Calculated properties

barium thorium fluoride Ba2ThF8 (space group #139) by r2SCAN => E_form -4.3 eV atom⁻¹